Simulation summary

* Zr3TaN2 (Cmcm, no. 63), neutral O interstitial defect, periodic cell with 24 atoms: r2SCAN+D3(BJ) density of states within about 0.4 eV of the Fermi level 0.412 states/eV per atom
* (010) In2Au2Sn surface (P2_1/m, no. 11), 7.1 Å thick film: DFT (PBEsol) density of states within about 0.2 eV of the Fermi level 0.532 states/eV per atom
* (110) LaSc2Al3 surface (P4/mmm, no. 123), 7.3 Å thick film: DFT (PBEsol) density of states within about 0.2 eV of the Fermi level 1.054 states/eV per atom
* altaite (PbTe), Au atom occupying a Pb lattice site, sublattice concentration 1/16: DFT-LDA (remark: doubtful: it includes the strain energy of another functional's geometry) substitution energy 1.56 eV
* (11-20) CaPtAs surface (P-6m2, no. 187), 10.5 Å thick film: r2SCAN meta-GGA surface energy 1.07 J/m²
* Ta7Cr (R-3m, no. 166), neutral vacancy on the Ta sublattice (site 1 of 3), Cr-rich case, periodic cell with 32 atoms: HSE06 hybrid DFT (remark: doubtful: it includes the strain energy of another functional's geometry) formation energy 3.71 eV
* (010) ordered In0.5Al0.5P0.5As0.5 surface (Cm, no. 8), 10.2 Å thick film: r2SCAN meta-GGA electron affinity 4.20 eV
* Mg3ScZn8 (P3m1, no. 156), neutral antisite Mg on the Zn sublattice (site 2 of 4), periodic cell with 36 atoms: HSE06 hybrid DFT density of states within about 0.4 eV of the Fermi level 0.287 states/eV per atom